## RbN3 (#166)
r2SCAN+D3(BJ) results
theoretical energy band gap: 4.47 eV